Calculated properties

r²SCAN+rVV10 gives a free-standing (112) film of 8 cation layers cut from tetragonal (P42/nmc) Hf0.5Zr0.5O2 (indexed on a 3.6 × 3.6 × 5.2 Å cell, Hf and Zr in alternate planes, with 2 H2O taken up on each face per 37 Å² cell) (remark: not checked against measurements; it may have no barrier to the lower form; sensitive to the arrangement of H; only metastable) an average bond length of H2O bonded to 1 cation on the surface with the lower vacuum level of 2.24 Å and an avg. Bader charge of 1-fold cation-coordinated H2O on the slab face with lower E_vac of 0.03 e.